trigonal Ca2PdAu3Al2 (space group P3m1, #156) by DFT-PBEsol => B0 71 GPa